compound & symmetry & case & experiment & theory & remark & result \\
\hline
LuF3 & P-3m1 & - & - & PBE+D3(BJ) & - & volume 14.2 Å³ per atom \\
wurtzite CdSe & P63mc & (10-10) surface, 3.8 Å film & CdSe (hexagonal, P63mc): electron affinity = 4.95 eV & DFT-PBE & - & conduction band minimum below the vacuum level 3.93 eV \\
In4GaB3Al2Sb10 & C2, No. 5 & - & - & PBEsol+D3 & doubtful: it includes the strain energy of another functional's geometry & mixing energy relative to In2Ga2AlSb5 and In2B2AlSb5 in the C2221 structure -16.33 meV atom⁻¹ \\
MnFe2Pd2Ni7 & Pm, No. 6 & - & - & DFT-r2SCAN & - & electronic density of states near the Fermi level (within about 0.4 eV) 0.564 states/eV per atom; spin polarisation in the vicinity of the Fermi level -48.28 %; maximum local spin moment 3.796 μB \\
layered perovskite LiLaTiO4 (100) surface & - & 5.6 Å film & - & DFT-PBE & - & ionization potential (IP) 4.57 eV \\
orthorhombic tridymite (silica) & C222_1, No. 20 & - & SiO2 (α-quartz, P3221): formation enthalpy = -910.7 kJ/mol (298 K) & DFT (LDA) & - & ΔE_f -2.99 eV/atom \\
MgSnS2 & P4/mmm & (110) surface, 11.2 Å film & - & DFT (LDA) & doubtful: it includes the strain energy of another functional's geometry & γ_surf 0.36 J/m2 \\
MgRh2O4 & I4_1/amd, No. 141 & Cr on the Rh site (Cr_Rh), 1 in 8 & - & DFT-r2SCAN & - & net μ_spin per cell 3 μB; maximum local spin moment 2.863 μB \\
MgZn4SSe4 & R3m & - & - & DFT (LDA) & - & hole eff. mass (directional harmonic avg.) 0.255 m0 \\
Ga2Sc5InN8 & P1 & - & - & DFT-PBE & - & hole eff. mass (directional harmonic avg.) 0.527 m0 \\
ordered W0.5Mo0.5Si2 & - & (100) thin film, about 8 Å thick ({001} on the underlying tetragonal axes), with Al for the outermost Si & - & RPBE & - & electronic density of states near the Fermi level (within about 0.2 eV) 0.768 states/eV per atom \\
SrCdSnH2 (11-20) surface & P3m1, No. 156 & 11.9 Å film & - & DFT-PBEsol & - & conduction band minimum below the vacuum level 3.95 eV \\